InGaZnO₄ (amorphous), Ga atom (bonded to 4 O at 1.82 to 1.87 Å) (the lower in coupling of 2 such), defect-free, quenched sample 7; r2SCAN (remark: such values missed their lab check; a learned potential made the glass); quadrupole coupling C_Q of ⁷¹Ga 7.2 MHz; field-gradient asymmetry η 0.55